Computed values

PBEsol gives GaAlP2 (P-4m2) (+0.5% biaxial strain in the (001) plane) (remark: without LO-TO splitting) a highest phonon wavenumber at q = 0 (without LO–TO splitting) of 432 1/cm. TASK predicts that Hf₂ZrS₂Se₄ (C2/m) ((001) biaxial strain, ε∥ = -3%, ε⊥ = 0) has a calculated electronic band gap of 0.94 eV.